DFT results

r²SCAN gives Ni4B2P (Pnma) a ΔEf of -0.31 eV atom⁻¹. r²SCAN predicts that LuNi₃B₂ (Cmmm, no. 65) has a ΔEf of -0.52 eV atom⁻¹. r²SCAN predicts that Ni₃Nb₇O₂₀ (P1̄, no. 2) has a ΔEf of -2.57 eV atom⁻¹. r²SCAN predicts that BaSc2OTe2 (P4/mmm) has a ΔEf of -2.09 eV atom⁻¹.